* an antiparallel bilayer of WSi2N4 on MoSi2N4 sliding from AbBcBbA BaAcAaB to AbBcBbA CbBaBbC stacking, sites lettered from the bottom, anions in capitals, strained to a common lattice: rev-vdW-DF2 (remark: not checked against measurements; sensitive to the choice of valence shells) interlayer binding energy (in AbBcBbA BaAcAaB stacking) 25.64 meV/Å², sliding barrier (out of AbBcBbA BaAcAaB stacking) 39.12 meV per unit cell, sliding barrier per area (out of AbBcBbA BaAcAaB stacking) 5.348 meV/Å², sliding barrier (out of AbBcBbA CbBaBbC stacking) 0.55 meV per unit cell, peak interlayer shear stress (out of AbBcBbA BaAcAaB stacking) 1104 MPa
* NH adsorbed on Pt(111): r2SCAN+rVV10//rev-vdW-DF2 (remark: the same calculation in rev-vdW-DF2 missed its lab check) formation energy ΔE_f with respect to gaseous NH3 and H2 0.06 eV
* second transition state in the aqueous cleavage of the Si-H bond of SiH(SiH3)2-H (a cluster model of silicon) by water (helped by F⁻), 3 further explicit waters, etchant at 1 mol/L, associative path; at this point: Si-H breaks and 2 H transfers: ωB97M-V/SMD//B3LYP-D4 Si–H(leaving group) Wiberg bond index 0.30, IAO charge on the central Si atom 0.57 e, IAO atomic charge on the departing H atom -0.31 e
* wurtzite AlN (P63mc), O on N's site next to a vacancy of Al, charge +1, spin 3/2, about Cs symmetry, nucleus: Al with 4 N at 1.87 to 1.88 Å, 1.88 Å from the atom with the most spin, mean of 2 alike, the higher in isotropic coupling's size of 2 such: r2SCAN on HSE06 geometries (remark: a state with opposed spins is lower; the ground state is unsure; the isotropic part lacks core polarization) isotropic component of the aluminum-27 hyperfine interaction -9.98 MHz, b(²⁷Al) = (A_∥ − A_iso)/2 0.33 MHz
* amorphous Al2O3 with 7.2 OH per nm², BCl3 adsorbed, 1.11 nm² cell: transition-state theory on rev-vdW-DF2//r2SCAN+rVV10 (remark: not checked against measurements; includes a surface proton's move; one patch of a glass that a learned potential made; the slab has a lower form) Arrhenius desorption activation energy of the intact molecule at 250 °C 1.44 eV, decadic logarithm of the molecular desorption rate constant in s⁻¹ at 150 °C 0.0, decadic logarithm of the molecular desorption rate constant in s⁻¹ at 250 °C 3.3, decadic logarithm of the molecular desorption rate constant in s⁻¹ at 350 °C 5.5, decadic logarithm of the molecular desorption rate constant in s⁻¹ at 450 °C 7.1
* amorphous In-Ga-Zn-O (In:Ga:Zn = 2:1:1), Zn atom (bonded to 4 O at 1.97 to 2.01 Å), non-defective cell, melt-quench realization 5: r2SCAN (remark: such values missed their lab check; a learned potential made the glass) zinc-67 quadrupolar coupling C_Q -9.7 MHz, electric-field-gradient (EFG) asymmetry η 0.56
* reaction Ti(N(CH3)2)4(g) + Al(CH3)3(g) → TiAl(s) + 4 HCN(g) + 1/2 H2(g) + 7 CH4(g): r2SCAN+rVV10//rev-vdW-DF2 (remark: this method missed its lab check, putting depositions too far uphill) E_elec(products) − E_elec(reactants) 4.57 eV, Gibbs free energy change at 200 °C for gaseous reactants and products each at 1 bar -2.19 eV, Gibbs free energy change at 300 °C for gaseous reactants and products each at 1 bar -3.44 eV, Gibbs free energy change at 400 °C for gaseous reactants and products each at 1 bar -4.68 eV
* HfO2 on Ge(001), Ge atom (bonded to 1 O at 1.76 Å and 3 Ge at 2.46 to 2.48 Å; 0.6 Å into the Ge from the interface) in a stack: HSE06 ΔSCF (remark: atoms' shifts narrowly missed their lab check; one small model of the interface) Ge 2p chemical shift from the average binding energy in the bulk-like region of the elemental Ge 0.18 eV
* Si2 adsorbed on Al/Sc-terminated Al3Sc(111): rev-vdW-DF2 Bader net charge Q_ads -1.89 e, adsorbate-induced work function change, one adsorbate per 1.16 nm² 0.24 eV, maximum harmonic vibrational wavenumber of the adsorbate 382 cm^-1
* diamond cubic Si (Fd-3m), Bi on Si's site next to C on Si's site, charge +1, C3v symmetry, local vibrational mode: the only one, 2-fold degenerate: r2SCAN harmonic isotopic shift Δν relative to ¹²C on ¹³C labeling of the defect's C atom -19.8 cm^-1
* bare Ru(0001) surface, (cyclopentadienyl)tris(dimethylamido)hafnium adsorbed on a full inhibitor layer of 1-hexyne (bound by BuCCH → C6H9* + ½ H2; 6.3 per nm²), 1.57 nm² supercell, gas pressure 10 Pa: transition-state theory on optB88-vdW//r2SCAN+rVV10 (remark: not checked against measurements; with estimated vibrations) log10 of the equilibrium fractional coverage by the intact molecule at 250 °C, ignoring reactions -8.4
* wurtzite GaN with Gd on 33.3% of the cation sites, (0001) film at 0% biaxial strain, one quasi-random Ga32Gd16N48 cell, single domain: PBEsol (remark: not checked against measurements) C11 217 GPa, C12 118 GPa, C13 112 GPa, C33 210 GPa, C44 55 GPa
* Me2AlCl on bare RuO2(110), adsorbed as the whole molecule, 0.85 per square nanometre: r2SCAN+rVV10 (remark: partly dissociated, with a bond stretched by over 18%; the slab's magnetism is unchecked; the slab's magnetism is probably much exaggerated; at best metastable, as a reacted form is lower in r2SCAN+rVV10) shortest bond from adsorbate Cl to surface Ru 2.36 Å, shortest bond from adsorbate C to surface Ru 2.25 Å, shortest bond from adsorbate Al to surface O 1.88 Å, maximum change in Al–Cl bond length upon adsorption 0.458 Å, maximum change in Al–C bond length upon adsorption 0.179 Å, maximum change in C–H bond length upon adsorption 0.010 Å
* MoSi2 (I4/mmm), free-standing 0.78 nm thick (001) film, 6 atomic layers, both faces Si-terminated and cut 1.29 Å above the next Mo layer, with 9.7 O atoms/nm² adsorbed in an ordered layer on the top face, 300 K, current along [110]: PBEsol on rescaled r2SCAN geometries (remark: not checked against measurements; partly reconstructed from the ideal cut) ballistic conductance per unit width for a Fermi level shift of -0.2 eV 4.29 G₀/nm, ballistic conductance per unit width for a Fermi level shift of -0.1 eV 3.62 G₀/nm, ballistic conductance per unit width for a Fermi level shift of +0.1 eV 3.28 G₀/nm, ballistic conductance per unit width for a Fermi level shift of +0.2 eV 4.77 G₀/nm
* bare W(110) surface, reaction EtOH → OEt* + H* (by O-H scission; EtOH = ethanol), 1.13 nm² supercell: RPBE//r2SCAN+rVV10 (remark: r2SCAN+rVV10 missed its lab check on barriers) reaction barrier from the adsorbed state 0.46 eV, apparent activation energy relative to the separated reactants 0.21 eV
* amorphous SiO2 with 4.1 OH per nm², reaction [C2H3O2]* + TiCl4 → Cl* + [C2H3O2]TiCl3 at a full inhibitor layer of acetic acid (bound by AcOH + OH* → C2H3O2* + H2O; 3.4 per nm²), 1.45 nm² cell: ωB97M-V//r2SCAN+rVV10 (remark: not checked against measurements; one patch of a glass that a learned potential made; the separated products may be too high; the slab has a lower form) E(separated products) − E(separated reactants) 0.32 eV